Simulation summary

crystal; symmetry; case; method; remark; result; measured
ZnAl2GeN4; I-42m; -; DFT-r2SCAN; -; "cell length a 4.462 angstrom; cell length c 8.729 angstrom; theoretical density 4.739 g/cm3; nearest-neighbor distance averaged over all atoms 1.893 angstrom"; -
GaAl3N4; P3m1; +0.75% strain applied along the [0001] axis; DFT-r2SCAN; -; "cell length a 3.121 angstrom; cell length c 10.15 angstrom; theoretical density 4.010 g/cm3; nearest-neighbor distance averaged over all atoms 1.902 angstrom; shortest Al–neighbor distance in the first coordination shell 1.895 angstrom; d_max from Al to its first coordination shell 1.903 angstrom"; -
Pb3CdSSe3; Imm2; (001)-plane biaxial strain: +1%; r2SCAN+rVV10; -; "cell length a 4.143 angstrom; lattice parameter b 8.635 angstrom; cell length c 12.20 angstrom; theoretical density 7.632 g/cm3; nearest-neighbor distance averaged over all atoms 2.774 angstrom; shortest Pb–neighbor distance in the first coordination shell 2.686 angstrom"; -
TiWS2Te2; P-6m2; -; r2SCAN+rVV10; -; "cell length a 3.438 angstrom; cell length c 13.08 angstrom; theoretical density 6.835 g/cm3; nearest-neighbor distance averaged over all atoms 2.592 angstrom; shortest Te–neighbor distance in the first coordination shell 2.711 angstrom; d_max from Te to its first coordination shell 2.711 angstrom"; -
Sr2HgO2Cl2; C2/m; (001)-plane biaxial strain: -1%; DFT-r2SCAN; doubtful: two programs disagree under PBEsol; "cell length a 11.80 angstrom; shortest Hg–neighbor distance in the first coordination shell 1.982 angstrom; d_max from Hg to its first coordination shell 1.982 angstrom"; -
A15 Mo3Al; -; -; DFT-r2SCAN; -; "cell length a 4.946 angstrom; theoretical density 8.640 g/cm3; nearest-neighbor distance averaged over all atoms 2.546 angstrom"; a = 4.95 Å (A15), density = 8.2 g/cm³
InAl2NAs2; Imm2; -1.5% biaxial strain in the (100) plane; DFT-HSE06; -; "cell length a 3.911 angstrom; lattice parameter b 11.18 angstrom; cell length c 5.282 angstrom; theoretical density 4.783 g/cm3; nearest-neighbor distance averaged over all atoms 2.116 angstrom; shortest N–neighbor distance in the first coordination shell 1.855 angstrom"; -
SnH3Cl; Cmc2_1; under 4 GPa pressure; HSE06+D3; -; "cell length a 6.985 angstrom; lattice parameter b 5.257 angstrom; cell length c 7.935 angstrom; theoretical density 3.584 g/cm3; nearest-neighbor distance averaged over all atoms 1.833 angstrom; mean Sn-site bond distance (CN = 3) 1.677 angstrom"; -